Crystal & Space group & Theory & Result \\
\hline
NiSiO3 & R-3 & r2SCAN+U+rVV10 & density 5.15 g/cm³; energy above competing phases 74 meV/atom \\
SrCu2Al3 & P6/mmm & r2SCAN meta-GGA & volume 17.9 Å³ per atom \\